atomic N overlayer on CoSi(100) with mixed Co/Si termination, θ_N = 5.1 atoms/nm² by BEEF-vdW on rescaled rev-vdW-DF2 geometries (remark: the same calculation in rev-vdW-DF2 missed its lab check on pure metals; the clean slab may be magnetic; metastable, as a structure with two adatoms bonded lies lower) → average binding energy per N with μ_N = E(NH3, g) − (3/2) E(H2, g), negative if exothermic 1.01 eV